DFT results

Q: What does ωB97X-D3(BJ) give for gaseous Y(NH2)(NMe2)2⁻ (doublet, anion of: amidobis(dimethylamido)yttrium)?
A: The shortest Y-N distance (center to ligand) is 2.189 Å, the longest Y-N distance (center to ligand) is 2.196 Å, the smallest N-Y-N angle is 106 degrees and the largest N-Y-N angle is 111 degrees.

Task: estimate the ωB97X-D3(BJ) result for gaseous Y(NCO)3⁺ (doublet, cation of: tris(isocyanato)yttrium).
Answer: shortest Y-N distance (center to ligand) 2.060 Å, longest Y-N distance (center to ligand) 2.185 Å, smallest N-Y-N angle 68 degrees and largest N-Y-N angle 116 degrees